First-principles data

bare Ru(0001) surface, reaction Hf(NMe2)4 → Hf(NMe2)3* + NMe2* (Hf(NMe2)4 = tetrakis(dimethylamido)hafnium) at a full inhibitor layer of CF3COOH (bound by CF3COOH → C2O2F3* + ½ H2; 6.3 per nm²), less one molecule per cell,, surface cell area 1.57 nm²; r²SCAN+rVV10 (remark: the inhibitors move aside, over an unknown barrier); reacting Hf-N distance at the transition state 3.07 Å; reacting N-Ru distance at the transition state 3.15 Å